Simulation summary

compound & symmetry & functional & result \\
\hline
Sn2ScLa3 & Immm, No. 71 & r2SCAN & formation enthalpy -0.72 eV per atom \\
NpLa3Ba2N6 & C2/m, No. 12 & r2SCAN & closest Np–N contact distance 2.15 angstrom; closest La–N contact distance 2.38 angstrom; closest Ba–N contact distance 2.82 angstrom \\